Computed values

With r2SCAN+rVV10//rev-vdW-DF2, we obtain for the CH$_{3}$NC(CH$_{3}$)NCH$_{2}$ adsorbate on the Co/Si-terminated CoSi$_{2}$(110) facet (remark: the same calculation in rev-vdW-DF2 missed its lab check on binding energies) a harmonic-oscillator adsorption free energy at 10 Pa, 200 °C of -2.18 eV, a harmonic-oscillator adsorption free energy at 10 Pa, 300 °C of -1.87 eV and a harmonic-oscillator adsorption free energy at 10 Pa, 400 °C of -1.56 eV.
Calculations on BH$_{2}$OC(CH$_{3}$)(CHC(CH$_{3}$)(O)) adsorbed on the Ir (100) facet with r2SCAN+rVV10//rev-vdW-DF2 (remark: the same calculation in rev-vdW-DF2 missed its lab check on binding energies; a bond is so stretched that an adsorbate may be little more than its pieces; a lower, chelated state may have been missed; some starts fell apart, so it may be short-lived) yield a harmonic-oscillator adsorption free energy at 10 Pa, 200 °C of -1.56 eV, a harmonic-oscillator adsorption free energy at 10 Pa, 300 °C of -1.25 eV and a harmonic-oscillator adsorption free energy at 10 Pa, 400 °C of -0.95 eV.
With rev-vdW-DF2, we obtain for the CH$_{3}$CH(CH$_{3}$)CH(CH$_{3}$)CH$_{3}$ adsorbate on the Al/Ru-terminated RuAl(110) facet (remark: this method missed its lab check on binding energies) a harmonic-oscillator adsorption free energy at 10 Pa, 200 °C of 0.42 eV, a harmonic-oscillator adsorption free energy at 10 Pa, 300 °C of 0.67 eV and a harmonic-oscillator adsorption free energy at 10 Pa, 400 °C of 0.92 eV.
Calculations on the CO adsorbate on the Si/Ti-terminated Ti$_{5}$Si$_{3}$(0001) facet with rev-vdW-DF2 (remark: this method missed its lab check on binding energies; the program warned about an electronic state) yield a harmonic-oscillator adsorption free energy at 10 Pa, 200 °C of -1.40 eV, a harmonic-oscillator adsorption free energy at 10 Pa, 300 °C of -1.15 eV and a harmonic-oscillator adsorption free energy at 10 Pa, 400 °C of -0.90 eV.
With rev-vdW-DF2, we obtain for CH$_{3}$CH$_{2}$CH$_{3}$ adsorbed on the Al-terminated NiAl(100) surface (remark: this method missed its lab check on binding energies) a harmonic-oscillator adsorption free energy at 10 Pa, 200 °C of 0.77 eV, a harmonic-oscillator adsorption free energy at 10 Pa, 300 °C of 0.98 eV and a harmonic-oscillator adsorption free energy at 10 Pa, 400 °C of 1.18 eV.
Calculations on CH$_{3}$CH(CH$_{3}$)NH$_{2}$ adsorbed on the Al-terminated Ni$_{2}$Al$_{3}$(10$\bar{1}$1) surface with optB88-vdW//rev-vdW-DF2 (remark: the same calculation in rev-vdW-DF2 missed its lab check on binding energies) yield a harmonic-oscillator adsorption free energy at 10 Pa, 200 °C of -0.10 eV, a harmonic-oscillator adsorption free energy at 10 Pa, 300 °C of 0.16 eV and a harmonic-oscillator adsorption free energy at 10 Pa, 400 °C of 0.41 eV.
Calculations on HMe-amd adsorbed on Al/Cu-terminated θ-CuAl2(101) (HMe-amd: N,N'-dimethylacetamidine) with r2SCAN+rVV10//rev-vdW-DF2 (remark: the same calculation in rev-vdW-DF2 missed its lab check on binding energies) yield a harmonic-oscillator adsorption free energy at 10 Pa, 200 °C of -0.39 eV, a harmonic-oscillator adsorption free energy at 10 Pa, 300 °C of -0.12 eV and a harmonic-oscillator adsorption free energy at 10 Pa, 400 °C of 0.15 eV.
Calculations on CH$_{3}$CCH(ads) on Rh(100) with RPBE//rev-vdW-DF2 (remark: the same calculation in rev-vdW-DF2 missed its lab check on binding energies) yield a harmonic-oscillator adsorption free energy at 10 Pa, 200 °C of -1.02 eV, a harmonic-oscillator adsorption free energy at 10 Pa, 300 °C of -0.76 eV and a harmonic-oscillator adsorption free energy at 10 Pa, 400 °C of -0.49 eV.
Calculations on AlF adsorbed on Al-terminated D023-ZrAl3(110) with RPBE//rev-vdW-DF2 (remark: the same calculation in rev-vdW-DF2 missed its lab check on binding energies) yield a harmonic-oscillator adsorption free energy at 10 Pa, 200 °C of -0.37 eV, a harmonic-oscillator adsorption free energy at 10 Pa, 300 °C of -0.14 eV and a harmonic-oscillator adsorption free energy at 10 Pa, 400 °C of 0.08 eV.
Calculations on Ni(CH$_{2}$CHCH$_{2}$)$_{2}$* on the Ni-terminated δ-Ni$_{2}$Si(100) surface (axes b < a < c) with r2SCAN+rVV10//rev-vdW-DF2 (remark: the same calculation in rev-vdW-DF2 missed its lab check on binding energies) yield a harmonic-oscillator adsorption free energy at 10 Pa, 300 °C of -1.72 eV and a harmonic-oscillator adsorption free energy at 10 Pa, 400 °C of -1.43 eV.
Calculations on a SiBr$_{3}$Cl surface species on ScSi(010) with Sc and Si in the topmost layer (axis lengths c < a < b) with rev-vdW-DF2 (remark: this method missed its lab check on binding energies) yield a harmonic-oscillator adsorption free energy at 10 Pa, 200 °C of -2.00 eV, a harmonic-oscillator adsorption free energy at 10 Pa, 300 °C of -1.76 eV and a harmonic-oscillator adsorption free energy at 10 Pa, 400 °C of -1.52 eV.